compound & system & method & remark & result \\
\hline
Mg_i in amorphous SiO$_2$ & E$_F$ = E$_{CBM}$ − E$_g$/2 & r2SCAN+rVV10 on r2SCAN geometries & not checked against measurements; a learned potential made the glass & most stable charge state 2 e \\
intermediate in the aqueous cleavage of the Si-As bond of SiH2(OH)-AsH2 (a cluster model of arsenic-doped silicon) by HF2⁻ & 3 further explicit waters, etchant at 1 mol/L, associative path; at this point: adduct & ωB97M-V/SMD//B3LYP-D4 & - & Si-As Wiberg bond order (bond to the leaving group) 0.92; intrinsic atomic orbital charge on the central Si 1.04 e; intrinsic atomic orbital charge on the leaving As -0.16 e; Si-F Wiberg bond order (new bond) 0.43 \\